Simulation summary

At the PBEsol level, Mn7Ge (manganese germanide) [Fm-3m] (remark: doubtful) shows a magnetic moment of 0.86 μB per atom.

At the SevenNet-l3i5 (machine-learned potential) level, WCo2Zn [P4/mmm] (remark: doubtful: it relaxed to a cell whose proportions differ from the given one's by over 8%; without LO-TO splitting) shows a top zone-centre optical mode of 302 cm^-1.

At the PBEsol level, In2Al5As6P [R3m] shows a direction-averaged hole mass mh (harmonic mean) of 0.239 m₀.

According to TASK, N [Immm] (at 3 GPa) (remark: doubtful) has a direction-averaged hole mass mh (harmonic mean) of 3.516 m₀.

According to HSE06, MoNbSeTe3 [P3m1] (remark: doubtful: it includes the strain energy of another functional's geometry) has a formation energy from the elements of -0.53 eV per atom.

According to rVV10, Rh5GaAs [P4/mmm] (on the lattice of Pt5GaAs) has a calculated band gap Eg of 0.00 eV.

At the vdW-DF-cx level, Rb2CaPbBr6 (rubidium calcium lead bromide) [Fm-3m] (remark: doubtful: it includes the strain energy of another functional's geometry) shows a formation energy from the elements of -1.94 eV per atom.

At the r2SCAN level, Nb6Al2C (niobium aluminum carbide) [I4/mmm] shows a density of states within about 0.2 eV of the Fermi energy of 0.689 states/eV per atom.

According to HSE12, the Fe-Mo compound Fe7Mo6 [R-3m] has a density of states within about 0.4 eV of the Fermi energy of 0.463 states/eV per atom, a spin polarisation near the Fermi level of 5.38 % and a largest atomic spin magnetic moment of 3.143 Bohr magnetons.

At the SevenNet-l3i5 (machine-learned potential) level, HgSeSn4Te4 [I4mm] ([110]–[001] shear strain: +4.5%) shows an elastic strain energy of 0.051 meV/atom and a shear stress component of 0.326 GPa.

According to r2SCAN+D3(BJ), IrSi (iridium silicide) [P2_1/c] has a density of states within about 0.2 eV of the Fermi energy of 0.091 states/eV per atom.

At the MACE-MPA-0 (machine-learned potential) level, the Co-Pt-Pd-Ni compound Co2Pt2PdNi [P4mm] shows an arithmetic mean of the Voigt and Reuss shear moduli of 92.44 GPa, a Hill Young's modulus EH of 241.9 GPa, an elastic modulus C11 of 364.0 GPa, an elastic modulus C12 of 105.8 GPa, an elastic modulus C13 of 173.7 GPa and an elastic modulus C33 of 261.1 GPa.

According to PBEsol, BaBiSe2F [P4/nmm] has a wavenumber of the lowest-lying optical phonon at the Brillouin zone centre (negative if imaginary) of -60.01 cm^-1.

At the PBEsol level, Ga2GeIn2O8 [C2/m] (-2% isotropic strain within the (001) plane) shows a cell volume per atom of 12.2 Å³/atom.

According to HSE06, Ir8Pt [I4/mmm] has a formation energy from the elements of 0.03 eV per atom.

At the PET-MAD-S 1.6+D3(BJ) (machine-learned potential) level, At2ClLa [R3m] shows a cell volume per atom of 39.4 Å³/atom.